Calculated properties

Task: estimate the r²SCAN result for Ga₂HgSe₂ (0 1 0) in C2/m (5.6 Å film).
Answer: E_vac − E_VBM 5.31 eV

Q: What does PBEsol give for Ga₃VNb₄ in I4/mcm?
A: The D(E) averaged from about 0.4 eV below to about 0.4 eV above E_F is 0.713 states/eV per atom, the G_H is 95.47 GPa, the E_VRH is 243.6 GPa, the stiffness matrix element C11 is 331.1 GPa, the stiffness matrix element C12 is 115.9 GPa and the stiffness matrix element C13 is 104.0 GPa.

Task: estimate the r²SCAN+SOC result for a lanthanum-on-barium substitution in BiBa₂I in R-3m (1 in 14) (remark: doubtful).
Answer: substitution energy 0.73 eV

Task: estimate the HSE06 result for Sn₆AgAu₂Pd₃ (1 0 0) in C2/m (6.6 Å film).
Answer: workfunction 4.53 eV

Q: What does r²SCAN give for a (100) slab of ordered W₀.₇₅Mo₀.₂₅C (about 7 Å thick ({11-20} on the underlying hexagonal axes), with Cr for the outermost Mo)?
A: The net magnetic moment μ is 0.13 μ_B/atom.

Q: What does BLYP give for RuCo2Ni2RhAl6 in Pmm2 (remark: doubtful: it includes the strain energy of another functional's geometry)?
A: The formation enthalpy is -0.69 eV per atom.

Q: What does HSE06 give for a rhodium-on-aluminum substitution (6-fold site) in Al₃Cu₂ in P-3m1 (1 in 18)?
A: The D(E) averaged from about 0.4 eV below to about 0.4 eV above E_F is 0.214 states/eV per atom.

Q: What does vdW-DF give for Zn₂MgSrF₈ (0 1 0) in Cmmm (3.5 Å film)?
A: The electron affinity χ is 2.93 eV.

Task: estimate the r²SCAN result for a neutral vacancy on the silicon sublattice (site 2 of 4) in Ni₃TiSi₄ in Pm (32-atom cell).
Answer: average displacement of first-nearest-neighbor atoms away from the defect site -0.062 angstrom and maximum host-atom displacement Δr_max 0.463 angstrom

Task: estimate the r²SCAN result for a neutral boron interstitial in PbB₂ZrO₆ in R-3 (30-atom cell).
Answer: net μ_spin per cell 1 μ_B and highest spin moment of any atom 0.092 μ_B

Q: What does r²SCAN+D3(BJ)-ATM give for a two-dimensional crystal of Hf₃S₄SeTe in Cm (2 layers)?
A: The electron affinity χ is 4.95 eV.

Task: estimate the HSE06 result for RhTa (1 0 1) in P4/mmm (9.1 Å film) (remark: doubtful: the cells may differ in a second way, such as a distortion that only some of them made, so their differences needn't come from the stated change).
Answer: workfunction 4.64 eV